First-principles data

When Sr on La's site next to a vacancy of O in hexagonal La2O3 (P-3m1) (charge 0, spin 1/2, on the O site with 6 La at a mean 2.73 Å, about Cs symmetry, nucleus: La with 7 O at 2.35 to 2.73 Å, 3.82 Å from the atom with the most spin, mean of 2 alike) is calculated with PBEsol on HSE06 geometries (remark: the isotropic part lacks core polarization), the isotropic part of the ¹³⁹La hyperfine tensor is 13.8 MHz and the ¹³⁹La dipolar hyperfine term A_dip (A∥ = A_iso + 2A_dip) is 0.17 MHz.